Calculated properties

PBEsol on HSE06 geometries predicts that a defect pair of a sulfur-for-carbon substitution and a carbon antisite on the silicon site (SC–CSi) in 4H-SiC (P6₃mc) (4H polytype, charge +1, spin 1/2, on the hexagonal site of C and the quasi-cubic site of Si, about Cs symmetry, nucleus: Si with 4 C at 1.87 to 1.90 Å, 2.63 Å from the atom with the most spin) has a net unpaired spin inside the atomic Voronoi polyhedron of 0.030 electrons.